HfNiSi3 (space group P2/m), +1.6% biaxial strain in the (100) plane; DFT-HSE06; computed band gap 0.00 eV
Ga2Al4N3P3 (space group P3m1, trigonal); DFT-PBEsol; volume 15.1 Å³/atom